We ran transition-state theory on RPBE//r2SCAN+rVV10 on the reaction H2(g) + Cl* → H* + HCl(g) (exchange with a surface group; the molecule's H atom bonds to the surface group's Cl atom, and the rest of the molecule stays on the surface) at a surface Al atom on otherwise clean (110)-oriented AlSb surface (H adsorbed on a neighbouring Sb atom, 1.61 nm² slab cell) (remark: not checked against measurements) and found that its log rate (base 10, s⁻¹ per free site) with the gas at 1 Torr as the initial state, at 400 °C is -8.7, its log rate (base 10, s⁻¹ per free site) with the gas at 1 Torr as the initial state, at 550 °C is -6.4 and its log rate (base 10, s⁻¹ per free site) with the gas at 1 Torr as the initial state, at 700 °C is -4.8.

When C_i near the SiO₂/4H-SiC(11̄00) interface (depth 2.4 Å on the 4H-SiC side of interface 1, 1-C/2-Si bonded at q = +2, 1-C/3-Si bonded at q = -2) is calculated with HSE06 (remark: one site in one model; the defect moves or rebonds away from this site; its depth differs with its charge; this method missed its lab check), the (0/-1) charge transition level above the VBM of amorphous SiO₂ is 4.66 eV and the E_c − E(0/-1), amorphous SiO₂ is 2.82 eV.

When a Zn atom (bonded to 4 O; 2.81 Å from the defect) at an O vacancy with one H 2.6 Å away (charge -1; as H on metal; the missing O was bonded to 1 Ga and 3 Zn; the metals nearest to the vacant site are Ga at 1.5 Å, Zn at 1.7 Å, Zn at 1.8 Å, Zn at 3.0 Å and Ga at 3.3 Å) in amorphous In-Ga-Zn oxide (In:Ga:Zn = 1:3:2) is calculated with r2SCAN (remark: such values missed their lab check; a learned potential made the glass; metals trap two of the electrons, and in HSE06 such forms are almost never as stable as charge +1), the C_Q (e²qQ/h) of ⁶⁷Zn is 39.5 MHz and the asymmetry η_Q of the quadrupole coupling tensor is 0.70.

When the first transition state for Si-N bond cleavage by F⁻ in the SiCN cluster model SiF₃-N(CH₃)₂ in water (3 further explicit waters, etchant at 1 mol/L, associative path; at this point: Si-F forms) is calculated with B3LYP-D4/C-PCM, the Si-N bond distance (bond to the leaving group) is 1.665 Å, the imaginary-mode frequency ν_i (magnitude) is 42 1/cm, the silicon–fluorine separation along the forming bond is 2.727 Å and the bond angle between the attacking and departing groups is 84 deg.

We ran LAK on r2SCAN geometries on an O atom (bonded to 3 In and 1 Zn; 3.87 Å from the defect) at interstitial H (charge -1; as a hydroxyl; nearest metals In at 2.5 Å, In at 2.6 Å, In at 2.6 Å, Ga at 2.7 Å and Zn at 3.0 Å) in amorphous In-Ga-Zn oxide (In:Ga:Zn = 5:1:3) (remark: such values missed their lab check; a learned potential made the glass; it may ionize in a larger cell; metals trap two of the electrons, and in HSE06 such forms are almost never as stable as charge +1; the sign means little, as η is near 1) and found that its ¹⁷O quadrupolar coupling constant C_Q is -2.00 MHz.

We ran PBEsol + harmonic transition-state theory on rescaled r2SCAN geometries and vibrations on S migration by the interstitial mechanism in Ru2Al3 in I4/mmm (in the fastest direction, within the (001) plane, under 1 bar each of H2S and H2, as if the solution stayed dilute and no compound formed) (remark: not checked against measurements) and found that its log10 P (permeability in atoms/m/s, T = 100 °C) is -39.5, its log10 P (permeability in atoms/m/s, T = 400 °C) is -13.4 and its log10 P (permeability in atoms/m/s, T = 800 °C) is -1.1.

When In-site Fe with added H close to the a-HfO₂/a-In₂O₃ interface (3.0 Å from interface 1 on the amorphous In₂O₃ side) is calculated with r2SCAN (remark: one site in one model; includes a wider rearrangement of the stack; not checked against measurements), the ΔE_pass relative to H₂ molecules, E_F at mid-gap of a-In₂O₃ (negative = exothermic) is -2.03 eV.

When H₃PO₄-assisted hydrolysis of the Si–Ge bond in the SiGe cluster model Si(OH)₃-GeH₃ in aqueous solution (with 3 extra explicit water molecules and 1 M etchant, via an associative route) is calculated with ωB97M-V/SMD//B3LYP-D4 (remark: this method missed its lab check), the Gibbs free energy of the product complex relative to the separated reactants at 25 °C is -70.1 kJ mol⁻¹.

We ran r2SCAN+rVV10 on MoCl₅ on an initially clean (110) surface of In₀.₅Ga₀.₅As (undissociated, 0.69 molecules/nm²) (remark: this method missed its lab check; partly dissociated, with a bond stretched by over 18%; the alloy is an ordered stand-in) and found that its adsorption energy, defined as E(adsorbate/surface) − E(surface) − E(free adsorbate) is -2.31 eV.

When bilayer InS (GaSe type), antiparallel, AbbA BaaB (site letters run upward through the stack, cations lowercase and anions uppercase) is calculated with rev-vdW-DF2 (remark: not checked against measurements), the interlayer gap Δz between the interfacial atomic planes is 2.981 Å, the rigid-layer shear (C) mode frequency is 14.2 1/cm and the interlayer breathing mode of rigid layers is 27.6 1/cm.

When Sr- and Ta-codoped o-ZrO₂ (Pca2₁), Sr at 6.25% and Ta at 12.5% of the cation sublattice (unstressed, one Zr₂₆Ta₄Sr₂O₆₄ special quasi-random structure, single-domain, long axis labelled 1, positive 3 along the polarization relative to the fluorite parent phase) is calculated with PBEsol (remark: not checked against measurements), the elastic constant C44 is 72 GPa, the elastic constant C55 is 68 GPa and the elastic constant C66 is 100 GPa.

We ran RPBE//rev-vdW-DF2 on an adlayer of atomic O on Al/Cu-terminated θ-CuAl2(101) (1.41 nm² cell) (remark: not checked against measurements; lies above a mixture of thinner and denser layers in rev-vdW-DF2) and found that its adlayer formation energy per adsorbate at 2.1/nm², with gas-phase O₂ as the reference state is -3.57 eV and its adlayer formation energy per adsorbate at 4.3/nm², with gas-phase O₂ as the reference state is -3.50 eV.